Computed values

Q: What does GGA-PBEsol give for LaMn3Rh3P4 (P-6m2)?
A: The net magnetic moment is 0.2 μB per atom.

Q: What does TM give for a substitutional Cu impurity at the Mg site (Cu_Mg) in MgB4 (Pnma) (on 1 of 8 sublattice sites) (remark: doubtful: it includes the strain energy of another functional's geometry)?
A: The substitution energy is 1.9 eV.